{"compound": "PF₅", "space_group": "P6₃/mmc", "method": "evGW0 from r²SCAN", "minimum vertical QP gap in eigenvalue-only self-consistent GW with fixed W (evGW0) [eV]": 14.15}
{"compound": "double perovskite Ba₂ScNbO₆", "space_group": "Fm3̄m", "method": "evGW0 from r²SCAN", "minimum vertical QP gap in eigenvalue-only self-consistent GW with fixed W (evGW0) [eV]": 4.91}